Computed values

We ran r2SCAN+U on Fe3VO6 (No. 146) and found that its calculated density is 5.15 g cm⁻³. When Cs2NaFeBr6 (Fm-3m) is calculated with r2SCAN+rVV10, the calculated density is 4.31 g cm⁻³, the E_hull (compound itself excluded from the hull) is 12 meV per atom and the cohesive energy of the solid is 3.16 eV/atom. When U2BN2 (No. 63) is calculated with r²SCAN, the calculated density is 13.21 g cm⁻³, the cohesive energy of the solid is 6.65 eV/atom and the electronic DOS g(E_F) is 0.69 per eV per atom. We ran GGA-PBE on Ni2PdCl6 (No. 11) and found that its calculated density is 3.26 g cm⁻³, its E_hull (compound itself excluded from the hull) is 64 meV per atom and its cohesive energy of the solid is 2.99 eV/atom.